Calculated properties

nitrogen-doped GaSb (F-43m) with a dopant concentration of 5.5×10²⁰ atoms/cm³ (3.12% of the antimony replaced) (ordered doping with neutral centers, lattice parameters constrained to undoped r2SCAN+rVV10 values, excluding spin-orbit coupling) was studied in TASK on r²SCAN geometries (remark: not checked against measurements), where its position of the L conduction-band minimum relative to E_c before doping equals 0.225 eV and its CBM-referenced energy of the pristine host's conduction valley at 0.81 of the Γ→X path equals 0.684 eV. Within LAK on r²SCAN geometries, GaP (F-43m) with Te on 1.56% of the P sites (3.9×10²⁰ cm⁻³) (periodic array of neutral dopants, at the undoped r2SCAN lattice, no spin-orbit coupling) (remark: not checked against measurements) is found to have a position of the L conduction-band minimum relative to E_c before doping of 0.229 eV, a change in L-valley energy upon doping, measured from the conduction band edge of 0.014 eV, a conduction valley offset ΔE_Γ from the band edge (undoped host) of 0.660 eV and a doping-induced shift of the Γ valley relative to the conduction band edge of 0.035 eV. Within LAK on r²SCAN geometries, SiGe (F-43m) with a substitutional oxygen concentration of 1.5×10²¹ cm⁻³ (6.25% of the germanium sublattice) (ordered alloy, periodic array of neutral dopants, at the undoped r2SCAN lattice, site symmetry mm2, no spin-orbit coupling) (remark: not checked against measurements; the host is distorted throughout the cell) is found to have a position of the L conduction-band minimum relative to E_c before doping of 0.451 eV. GaSb (F-43m) with S on 1.56% of the Sb sites (2.7×10²⁰ cm⁻³) (periodic array of neutral dopants, at the undoped r2SCAN+rVV10 lattice, no spin-orbit coupling) was studied in r²SCAN (remark: not checked against measurements), where its position of the L conduction-band minimum relative to E_c before doping equals 0.194 eV and its CBM-referenced energy of the pristine host's conduction valley at 0.81 of the Γ→X path equals 0.558 eV.